Calculated properties

When a neutral Se-on-Te antisite defect (SeTe) in ordered Hf₀.₅Ti₀.₅SeTe (P3̄m1, #164) (54-atom cell) is calculated with rVV10, the density of states N(E) averaged over approximately EF ± 0.4 eV is 0.512 states/eV per atom. When a neutral vacant Ti site (VTi) (13-fold site) in CoGa₂Ti₆ (P6̄2m, #189) (27-atom cell) is calculated with r2SCAN, the density of states N(E) averaged over approximately EF ± 0.4 eV is 1.011 states/eV per atom.